Formula	Case	Functional	Remark	Atoms-in-molecules (AIM) charge on the P undergoing attack [e]	Bader charge of the double-bond O [e]	Bader charge of the chlorine from the molecule [e]	Bader charge on the transferred H atom [e]
B- and P-doped silica glass with B:P:Si = 3:2:14 (simulated as Si28B6P4O75)	reaction P=O + HCl → P(Cl)-OH of one molecule with one P=O bond, at one 1.45 Å bond picked for a low transition state, with the attacked P bonded to 4 O, and the double bond's O to 1 P, at the transition state	r2SCAN+rVV10	the glass is a bond-switching model; the highest of 2 saddles	3.73	-1.40	-0.68	0.67